Computed values

| compound | symmetry | method | result |
|---|---|---|---|
| ZnCl2 | Pna2_1 | r2SCAN+rVV10 | change of the mean refractive index with pressure 40.53 10⁻³ per GPa; largest stress-optic coefficient 14.7 per TPa; largest acousto-optic figure of merit for longitudinal sound 33.66 10⁻¹⁵ s³/kg; largest Brillouin figure n⁷p²/ρv 383.3 10⁻⁹ m² s/kg |
| BaIn2Br4 | I-42d | r2SCAN+rVV10 | change of the mean refractive index with pressure 45.37 10⁻³ per GPa; largest stress-optic coefficient 35.1 per TPa; largest acousto-optic figure of merit for longitudinal sound 103.23 10⁻¹⁵ s³/kg; largest Brillouin figure n⁷p²/ρv 1069.8 10⁻⁹ m² s/kg |
| CsAlSe2 | C2/c | DFT-r2SCAN | change of the mean refractive index with pressure 54.97 10⁻³ per GPa; largest stress-optic coefficient 35.09 per TPa; largest acousto-optic figure of merit for longitudinal sound 82.2 10⁻¹⁵ s³/kg |
| Hg3SbS4Cl | P63mc | r2SCAN+rVV10 | change of the mean refractive index with pressure 60.89 10⁻³ per GPa; largest stress-optic coefficient 30.68 per TPa; largest acousto-optic figure of merit for longitudinal sound 497 10⁻¹⁵ s³/kg; largest Brillouin figure n⁷p²/ρv 2628.8 10⁻⁹ m² s/kg |